Simulation summary

Within hybrid DFT (HSE06), ordered Mg0.4Cd0.2Zn0.4Se(100) surface (Imm2) (Mg2CdZn2Se5 termination above Mg2CdZn2Se5, from the bulk band edges) is found to have an IP of 6.23 eV. Sc_Hf in hafnium sulfide HfS2 (Fd-3m) was studied in r2SCAN with HSE06 band edges (remark: further charges may be stable), where its (−/+) transition level above the valence band equals 0.05 eV and its (−/+) transition level below the conduction band equals 1.38 eV.